- Na3PS4, (001) film, about 14 Å thick (on the ordered crystal's own axes), with O for the outermost S: GGA-PBEsol mean NN distance 2.240 Å, thickness t measured between outermost atomic centres 12.14 Å, shortest interatomic distance between a substituted site and the remainder of the film 1.529 Å
- Ca4AsSbO(100) surface (I4mm, tetragonal), 11.4 Å thick: GGA-PBEsol mean NN distance 2.556 Å, film thickness (nucleus to nucleus) 9.580 Å, shortest interatomic distance 2.269 Å
- AuAlO2 (R-3m), (11-20) surface, 8.7 Å film: GGA-PBEsol mean NN distance 1.901 Å, film thickness (nucleus to nucleus) 7.355 Å, shortest interatomic distance 1.780 Å
- CoAuAs2(11-20) surface (P-3m1, trigonal), 5.8 Å thick: GGA-PBE mean NN distance 2.410 Å, film thickness (nucleus to nucleus) 3.887 Å, shortest interatomic distance 2.289 Å
- Ta (tantalum), (110)-oriented film, roughly 9 Å in thickness, outermost Ta sites occupied by Nb: GGA-PBE mean NN distance 2.781 Å, thickness t measured between outermost atomic centres 6.807 Å, shortest interatomic distance between a substituted site and the remainder of the film 2.781 Å
- Li3PSe4 (lithium tetraselenophosphate) (I-42m, tetragonal), (100) surface plane, 14.9 Å thick: GGA-PBE mean NN distance 2.340 Å, film thickness (nucleus to nucleus) 14.37 Å, shortest interatomic distance 2.204 Å
- Hf4ZrC5 (C2/m), (110) surface, 12.3 Å film: GGA-PBEsol mean NN distance 2.199 Å, film thickness (nucleus to nucleus) 11.39 Å, shortest interatomic distance 2.032 Å
- hcp lead(0001) surface (P6_3/mmc, hexagonal), 8.7 Å thick: GGA-PBEsol mean NN distance 3.441 Å, film thickness (nucleus to nucleus) 5.770 Å, shortest interatomic distance 3.441 Å
- rock-salt scandium antimonide(001) surface, 14.7 Å thick: GGA-PBE mean NN distance 2.905 Å, film thickness (nucleus to nucleus) 12.05 Å, shortest interatomic distance 2.845 Å
- Pb3S2Se(11-20) surface (P-3m1, trigonal), 6.3 Å thick: GGA-PBEsol mean NN distance 2.877 Å, film thickness (nucleus to nucleus) 4.213 Å, shortest interatomic distance 2.851 Å
- MnNb(10-10) surface (R-3m, rhombohedral), 6.0 Å thick: GGA-PBE (remark: doubtful) mean NN distance 2.434 Å, film thickness (nucleus to nucleus) 5.048 Å, shortest interatomic distance 2.346 Å
- GeO2 (germanium dioxide) (P6_3/mmc, hexagonal): GGA-PBEsol (remark: doubtful) mean NN distance 1.719 Å, a-axis length 5.614 Å, lattice parameter c 9.164 Å, average nearest-neighbor distance around Ge (CN = 4) 1.719 Å